Calculated properties

Formula, Symmetry, System, Functional, Work function Φ [eV]
YPt2Ge2(001) surface, #129, terminated by Pt over 2 Ge, DFT-r2SCAN, 4.91
Y4IrIn(110) surface, #216, terminated by Y6Ir2In2 over In, DFT-r2SCAN, 3.15